Simulation summary

Calculations on Cs2H2FI3 (space group Fmm2) with LDA yield a hole effective mass (harmonic mean over directions) of 0.647 m₀.
Calculations on yttrium scandium platinum silicide (Y3Sc3PtSi2) (space group P-62m) with r2SCAN yield an enthalpy of formation of -0.82 eV/atom.
Calculations on the Sc-Ru-Ga compound ScRuGa (space group P-62m) with r2SCAN+SOC yield a mean atomic volume of 16.2 A^3/atom.
With HSE06, we obtain for ordered In0.6Al0.4As (space group R3m) (uniaxially strained by +3% along [0001]) a mean atomic volume of 26.6 A^3/atom.
Calculations on Bi3Y3La3TeSe2 (space group Cm) with PBEsol yield a longitudinal sound speed in the polycrystalline material of 3.835 km/s, a speed of sound (shear waves, polycrystal) of 2.132 km/s and a θ_D^el of 228.3 K.
With rVV10, we obtain for ZnAsS3 (space group C2/m) ((001)-plane biaxial strain: +0.5%) a calculated minimum direct energy gap of 1.322 eV.
With HSE06, we obtain for AgSi (space group Immm) (remark: without LO-TO splitting) a top zone-centre optical mode of 403 cm⁻¹.
Calculations on lutetium gadolinium oxide (LuGdO4) (space group Cm) with HSE06 yield a maximum local spin moment of 6.851 Bohr magnetons.
With OFR2, we obtain for indium tin antimonide (In4SnSb) (space group P4mm) a calculated energy gap of 0.00 eV.
Calculations on ordered AuBr0.5I0.5 (space group P-421m) (uniaxially strained by -1% along [110]) with HSE06+D3(BJ) yield a lowest optical-branch frequency at the BZ center (negative for an imaginary mode) of 23.21 cm⁻¹.
Calculations on cobalt selenide (CoSe2) (space group Pnnm) (in the CoTe2 lattice) with LDA yield a density of states N(E) averaged over approximately E_F ± 0.2 eV of 0.875 states/eV per atom, a spin polarization near E_F of -2.32 % and a maximum local spin moment of 0.457 Bohr magnetons.
With HSE06, we obtain for In2BiSbS6 (space group Pmn21) (+1.5% biaxial strain in the (100) plane, other dimensions held) a lowest optical-branch frequency at the BZ center (negative for an imaginary mode) of 18.31 cm⁻¹.
With PBEsol, we obtain for platinum gallium phosphide (Pt5GaP) (space group P4/mmm) (uniaxially strained by -4.5% along [110], zero transverse strain) (remark: without LO-TO splitting) a top zone-centre optical mode of 401 cm⁻¹.
With PBEsol, we obtain for rubidium sodium cadmium sulfide (RbNaCdS2) (space group I-4m2) (remark: without LO-TO splitting) a top zone-centre optical mode of 290 cm⁻¹.
With r2SCAN, we obtain for Ag4AuSn (space group C2) (-3.6% uniaxial strain along [001]) a maximum first-shell Ag–neighbour separation r_max of 3.011 Å and a mean transverse normal strain of 1.539 %.
With PBEsol, we obtain for BaNiZnH6 (space group P-6m2) an enthalpy of formation of -0.28 eV/atom.